{"compound": "CsLuSeTe", "space_group": "R3m", "method": "PET-MAD-S 1.6 (machine-learned potential)", "V/N [A^3/atom]": 34}
{"compound": "CdZn3SeTe3", "space_group": "R3m", "system": "at 8 GPa", "method": "Stillinger-Weber (force field)", "V/N [A^3/atom]": 25}